Formula	Space group	System	Method	Remark	Result
HfSiO4	I41/amd	La on Hf's site next to interstitial H, charge -1, spin 1/2, about C1 symmetry, nucleus: Si with 4 O at 1.62 to 1.64 Å, 1.87 Å from the atom with the most spin	PBEsol on HSE06 geometries	this charge is never the stable one	local spin population from Voronoi analysis 0.005 electrons
SiO2(101) (α-cristobalite, 4.9 single silanols/nm²)	-	reaction O-SiCl3* + N2H4 → O-SiCl2(NHNH2)* + HCl (co-reactant's ligand exchange; following O-H* + SiCl4 → O-SiCl3* + HCl; the grafted Si is bonded to one O of the surface), computational cell spanning 1.63 nm^2	HSE06-D3(BJ)//r2SCAN+rVV10	-	theoretical band gap of the thin slab before the reaction step (surface states included) 7.69 eV; ε_HOMO of the starting slab relative to the vacuum level -9.15 eV; pre-reaction slab LUMO (vs. vacuum) -1.46 eV; theoretical final-state band gap Eg of the thin slab (with surface states, without any gas-phase product) 6.38 eV; highest occupied level of the slab relative to the vacuum level after the reaction and removal of any gaseous product -7.59 eV; lowest unoccupied eigenvalue of the final-state slab (E_vac = 0, any gas-phase product removed) -1.21 eV
GaN (gallium nitride)	-	substitutional Be on the Ga site complexed with a F interstitial (Be_Ga–F_i), charge 0, atom: Be with 1 F at 1.62 Å and 3 N at 1.72 to 1.79 Å, part of the defect	r2SCAN ΔSCF	such values missed their lab check, which had only other elements; functionals differ on Be's initial-state shifts	Be 1s BE shift due to initial-state effects, relative to the Be-on-Ga defect at q = -1 0.61 eV; final-state screening term in ΔEB(Be 1s) relative to Be_Ga(q = -1) 0.22 eV
Si2Cl6 adsorbed on Si-terminated CoSi2(111) precovered with 2.7 Me-amd per nm²	-	1.49 nm² cell, Me-amd: N,N'-dimethylacetamidinate	r2SCAN+rVV10//rev-vdW-DF2	the same calculation in rev-vdW-DF2 missed its lab check on clean surfaces; the layer has a lower arrangement that the search missed	ΔE_ads (negative for stable adsorption) -0.62 eV